First-principles data

Ag2CuGaF6 in C2/m by B1WC => theoretical E_gap 2.6 eV
trigonal IO6PtRb in P312, +1.6% biaxial strain in the (11-20) plane, other dimensions held by r2SCAN meta-GGA => theoretical E_gap 2.5 eV
cubic F6SnSr in Fm-3m by DFT-LDA => theoretical E_gap 5.5 eV
CaRu2GeAs in I4mm, -0.5% biaxial strain in the (100) plane by HSE06 hybrid DFT => theoretical E_gap 0.0 eV
trigonal SSeTe4Zr3 in P3m1, +2% biaxial strain in the (0001) plane by rVV10 => theoretical E_gap 0.0 eV
trigonal CuH6IrK2 in P-3m1, -0.5% biaxial strain in the (0001) plane by r2SCAN meta-GGA => theoretical E_gap 2.0 eV
orthorhombic Mg3O4Zn in Pmmm, -3% uniaxial strain along [010], other dimensions held by DD-RSH-CAM => theoretical E_gap 6.9 eV
trigonal Cd2MgO3 in P3m1 by r2SCAN meta-GGA => theoretical E_gap 0.7 eV
monoclinic Se4SnTa in P2/m by MS1 => theoretical E_gap 0.0 eV
hexagonal NaS2Tl in P-6m2 by TPSSh => theoretical E_gap 1.7 eV
MnGaGe in P4/nmm, -1.6% uniaxial strain along [100] by PBEsol+DMFT => theoretical E_gap 0.0 eV
tetragonal Ca3S4Sr in P4/mmm, +0.75% uniaxial strain along [110] by DFT (PBEsol) => theoretical E_gap 2.2 eV
orthorhombic CdHg2S3 in Imm2 by HISS => theoretical E_gap 1.3 eV
orthorhombic Ag6Sc3Y in Amm2 by DFT (PBEsol) => theoretical E_gap 0.0 eV
tetragonal Cu6TaVZn4 in I4/mmm, at 15 GPa by DFT (PBEsol) => theoretical E_gap 0.0 eV
tetragonal AuSn3Sr in I4mm by r2SCAN meta-GGA => theoretical E_gap 0.0 eV
trigonal CaCdCl2H2O2 in P3m1 by DD-RSH-CAM => theoretical E_gap 6.7 eV
In2GaP3 in I-4m2 by GW (G₀W₀@r²SCAN) => theoretical E_gap 1.7 eV
orthorhombic CaMg4Si2Sn2Sr in Amm2 by HSE12 => theoretical E_gap 0.0 eV
Cu3Al2NiO6 in C2/m by HSE06 hybrid DFT => theoretical E_gap 0.0 eV
TiWRu2 in Cmcm by HSE06 hybrid DFT => theoretical E_gap 0.0 eV
rhombohedral Cl6Li2RbY in R-3, +3.6% shear strain between [0001] and [1-100] by TPSSh => theoretical E_gap 6.4 eV
tetragonal CoPd2Pt2 in I4mm by DFT-LDA => theoretical E_gap 0.0 eV
trigonal C4Si2VW in P3m1, on the lattice of HfWSi2C4 by r2SCAN meta-GGA => theoretical E_gap 0.0 eV